Q: What does rev-vdW-DF2 give for Ti5Si3 [P63/mcm]?
A: The highest phonon frequency, without LO-TO splitting is 440 cm-1, the zero-point energy is 0.048 eV/atom and the vibrational entropy at 298 K per mole of formula units is 181.5 J/(mol K).

Q: What does r²SCAN give for an additional O atom in a-Ta75Si25 (mean over cells) (remark: not checked against measurements; a learned potential made the glass)?
A: The zero-point correction to the activation energy of permeation (from triplet O2 gas) is 0.01 eV.

Task: estimate the PBE0-D3(BJ)//ωB97X-D3(BJ) result for dissociative electron ionisation of an isolated BiI2 molecule into BiI⁺, atomic iodine and 2 outgoing electrons (remark: not checked against measurements).
Answer: thermochemical threshold energy at 0 K 9.61 eV

Q: What does PBEsol on r²SCAN+rVV10 geometries give for Sr on the Hf sublattice at the 180° domain boundary on (010) in polar orthorhombic Hf0.5Zr0.5O2 (Pca2_1, No. 29) (with the tetragonal pattern reversed and the polar layers in register, which is locally Pbca, cations ordered in planes that alternate along c, charge -2, defect at (0, 0, 0) of the non-polar parent's cell, one defect per 53 Å² of wall) (remark: not checked against measurements; uncorrected for its images' field, which can attract the wall)?
A: The binding energy to the wall (positive if they attract) is 0.097 eV and the size of its energy difference between the two domains is 0.000 eV.

Task: estimate the PBEsol + Landauer transport result for W-decorated Σ11 (113)[1-10] STGB of FCC Ir (substituting for Ir, 8.16 solute atoms per nm²) (remark: the same calculation in r2SCAN missed its lab check on pure metals' clean boundaries; may not be converged).
Answer: specific resistance added to the clean boundary's 0.521 fΩ m², specific resistance 0.800 fΩ m², mean electron reflection probability 62.1 % and Landauer conductance per area 0.7765 ×10¹⁵ S/m²

Q: What does ωB97M-V//ωB97X-D3(BJ) give for the insertion channel of the gas-phase SiH2 + GeCl4 reaction leading to GeCl3SiH2Cl?
A: The reaction enthalpy at 298 K is -267.9 kJ/mol, the Gibbs energy of reaction at 100 °C and 1 bar is -217.2 kJ/mol, the Gibbs energy of reaction at 200 °C and 1 bar is -202.6 kJ/mol, the Gibbs energy of reaction at 300 °C and 1 bar is -187.9 kJ/mol and the Gibbs energy of reaction at 400 °C and 1 bar is -173.3 kJ/mol.

Task: estimate the optB88-vdW//r²SCAN+rVV10 result for the reaction O-H* + HfCpCl3 → O-Hf(C5H5)Cl2* + HCl (HfCpCl3 = trichloro(cyclopentadienyl)hafnium) at a full inhibitor layer of (dimethylamino)trimethylsilane (bound by SiMe3(NMe2) + H* → SiC3H9* + C2H7N; 2.5 per nm²), less one molecule per cell, on amorphous HfO2 with 6.7×10¹⁴ OH/cm² (1.19 nm² cell) (remark: not checked against measurements; one patch of a glass that a learned potential made).
Answer: transition-state energy (relative to the separated reactants) -0.20 eV, activation barrier (from the adsorbed state) 1.13 eV, shift of the transition-state energy by the inhibitor (inhibited less uninhibited surface, each at its best site) 0.99 eV, reaction energy (from the separated reactants to the adsorbed products) -0.43 eV and reaction energy (from the separated reactants to the separated products) -0.23 eV

Q: What does transition-state theory on optB88-vdW//r²SCAN+rVV10 give for the reaction Mo(NMe2)4 → C8H23MoN4* + H* (by C-H scission, on the surface's metal atoms; Mo(NMe2)4 = tetrakis(dimethylamido)molybdenum) at a full inhibitor layer of aniline (bound by aniline → C6H6N* + ½ H2; 4.5 per nm²), less one molecule per cell, on pristine TiN(100) (1.78 nm² cell, gas at 10 Pa) (remark: not checked against measurements; from a constrained structure, not a true saddle; with estimated vibrations)?
A: The Arrhenius activation energy of the reaction from the adsorbed state (250 °C) is 1.74 eV, the log10 of the rate constant of the reaction from the adsorbed state in s⁻¹ (250 °C) is -8.7 and the log10 of the reaction probability per collision (250 °C) is -18.1.